Computed values

orthorhombic Sr2Fe3O3S2 [Pbam] by r2SCAN shifted to the HSE06 gap -> long-wavelength refractive index 2.30, ε_∞ 5.28, optical constant n at 589 nm 2.41, double refraction at long wavelengths 0.026, 589 nm birefringence 0.058, reciprocal dispersive power 13
monoclinic BaV2MoO8 [C2/m] by r2SCAN+U -> E_f -2.54 eV per atom
monoclinic Ba3CaRh2O9 [C2/c] by r²SCAN -> net spin moment 0.27 μB per atom
tetragonal FeAl3Si2 [I4cm] by r²SCAN -> interband imaginary permittivity ε″ at 0.5 eV 32, interband imaginary permittivity ε″ at 0.75 eV 15, interband imaginary permittivity ε″ at 1 eV 18, interband imaginary permittivity ε″ at 1.25 eV 18, interband imaginary permittivity ε″ at 1.5 eV 25, interband imaginary permittivity ε″ at 2 eV 33